Calculated properties

formula, symmetry, case, method, remark, E_f [eV per atom], measured
SrN2, I4/mmm, -, LDA, -, -1.1, -
In4AlAs5, I-4, -, LDA, doubtful: it includes the strain energy of another functional's geometry, -0.2, -
Ba4Ge2Se4TeS3, Pm, -, PBEsol, -, -1.4, -
Sc4InN5, Immm, -, PBEsol, -, -1.6, -
K2PtCl6-type TiRb2Cl6, -, -, LDA, doubtful: it includes the strain energy of another functional's geometry, -2.1, formation enthalpy -1767 kJ/mol
CaLiHSiO4, P2_1, -, MACE-MPA-0+D3(BJ) (machine-learned potential), -, -2.7, -
NbNaSeS, P-6m2, -, LDA, -, -1.3, -
Al3GaPSbAs2, Pm, -, r²SCAN, -, -0.5, -
chalcopyrite MgGeP2, -, -, PBEsol, -, -0.3, -
Zr2SrBaO6, Fm-3m, -, PBE, -, -3.3, -
PbSi2N4, R3m, -, LDA, doubtful: it includes the strain energy of another functional's geometry, -0.6, -
Sn2Pt2S4TeSe3, -, sheet, PET-OMat-S (machine-learned potential), -, -0.3, -